Calculated properties

the (11-20) Ga3Al2P3Sb2 surface (R3m) (d_slab = 6.1 Å) was studied in DFT-HSE06, where its electron affinity equals 4.71 eV. A neutral H interstitial defect (H_i) in RbMnO6I (P312) (27-atom simulation cell) was studied in PBEsol+U, where its total magnetization of the cell equals 8 μB and its largest on-site spin moment equals 2.857 μB. A (111)-oriented film of Ti6Al2C (around 14 Å in thickness, indices relative to the ordered structure's axes, outermost Al exchanged for Cd) was studied in DFT-PBEsol, where its nearest-neighbor distance averaged over all atoms equals 2.243 Å, its vertical height h between the lowest and highest atoms equals 12.00 Å and its nearest-neighbour distance from a substitution site to the rest of the slab equals 2.887 Å. Within DFT-HSE06, a (110)-oriented film of Ti2CO (thickness ≈ 8 Å, V substituted for the outermost Ti) (remark: doubtful: the result may owe much to the strain of another method's geometry) is found to have a largest on-site spin moment of 1.632 μB.